First-principles data

We ran r2SCAN ΔSCF on an O atom (neighbours In at 2.11 Å (which has 6 O), In at 2.11 Å (6 O), In at 2.18 Å (6 O), In at 2.50 Å (5 O); 2.36 Å from the defect) at interstitial H (charge -1; as H on metal; nearest metals In at 1.8 Å, In at 2.3 Å, Ga at 2.4 Å, Ga at 2.6 Å and Ga at 2.9 Å) in a-In-Ga-O (cation ratio In:Ga = 3:1) (remark: not checked against measurements; a learned potential made the glass; it may ionize in a larger cell; usually not the lowest form at this charge; without the cell's charged background, about 0.2 eV higher per unit of positive charge) and found that its O 1s core-level binding energy shift relative to the O average in the defect-free film is -1.00 eV. We ran HSE06 hybrid DFT on Pt migration by the interstitial mechanism in CaF2 [Fm-3m] (path: the lowest for long-range travel, charge 0) (remark: a rival form or path lies close; not checked against measurements) and found that its lowest principal component of the activation elastic dipole tensor, transition state minus the orientation average of the ground state (positive if the crystal expands) is -5.9 eV, its ΔP_2 (ΔP_1 ≤ ΔP_2 ≤ ΔP_3), principal values of the saddle-point elastic dipole minus the orientation-averaged ground-state dipole, positive = expansive is 1.1 eV and its ΔP_max, largest principal elastic dipole of the transition state after subtracting the orientation-averaged ground-state dipole (positive for dilatation of the crystal) is 2.0 eV.